First-principles data

Q: What does PET-OMAD-S (machine-learned potential) give for full-Heusler TiRu2Si?
A: The longitudinal speed of sound in a polycrystal is 6.937 km/s, the transverse speed of sound in a polycrystal is 3.943 km/s and the elastic Debye temperature is 554.2 K.